Computed values

Task: estimate the PET-OMAD-S (machine-learned potential) result for Ti4S7Se [R3m, rhombohedral] (remark: without LO-TO splitting).
Answer: highest-frequency Γ mode without LO–TO splitting 364 cm^-1

Q: What does LDA give for BiRbCs2F6 [Fm-3m, cubic] (remark: without LO-TO splitting)?
A: The highest-frequency Γ mode without LO–TO splitting is 491 cm^-1.